compound & case & theory & remark & electrostatic potential step at p = 10×10¹³ cm⁻² [mV] & electrostatic potential step at p = 3×10¹³ cm⁻² [mV] & electrostatic potential step at p = 1×10¹³ cm⁻² [mV] & potential step ΔV at zero doping [mV] & potential step at an electron density of 1×10¹³ cm⁻² [mV] & potential step at an electron density of 3×10¹³ cm⁻² [mV] \\
\hline
CuInP2S6-type monolayer of CuInP2S6 in its polar form & the polar form is taken with its dipole pointing up, doped by two symmetric gates, carriers at 300 K, atoms held fixed, steps are vacuum above minus below, each extrapolated to the plane midway between the outermost atoms & LDA & not checked against measurements & 455.0 & 438.8 & 416.5 & 397.3 & 390.8 & 377.8 \\